DFT results

formula; space group; system; method; remark; result
ZrVS4; P-6m2; -0.5% biaxial strain in the (0001) plane; HSE03; -; net magnetic moment 0.17 μB/atom
rhombohedral titanium nickel indium phosphide (Ti2Ni2InP); R3m, No. 160; on the lattice of Ti2Ni2AlP; PET-OMat-S+D3(BJ) (machine-learned potential); -; "shear modulus (Hill average) 80.79 GPa; Young's modulus (Hill average) 213.3 GPa; elastic constant C11 294.9 GPa; elastic constant C12 140.5 GPa; elastic constant C13 148.5 GPa; elastic constant C33 314.6 GPa"
tetragonal HfGeO4; P-4m2, No. 115; -; PBE; doubtful; hole mass (harmonic mean over directions) 1.674 m_e
monoclinic LiAgP2S6; C2, No. 5; -1.5% biaxial strain in the (010) plane; GLLB-SC; -; mean electron effective mass 2.12 m_e
monoclinic V4AlSiC2; Pm, No. 6; at 20 GPa; PBEsol; -; "lattice constant a 4.356 Å; lattice constant b 2.773 Å; lattice constant c 7.000 Å; density 5.591 g/cm³; mean distance to the nearest neighbour 2.021 Å; mean distance from the V site to its first shell of neighbours 2.016 Å"
PdPtSbSn; P3m1; -; PET-OMAD-S (machine-learned potential); -; lowest optical phonon at the zone centre (negative if imaginary) 81.83 cm⁻¹
mercury zinc chloride (HgZnCl4); -; nanosheet, on the lattice of HgZnBr4; LDA; -; theoretical smallest direct gap 2.481 eV
Sc3Co4Ge4; Immm; -; PBE; -; volume 15.0 Å³/atom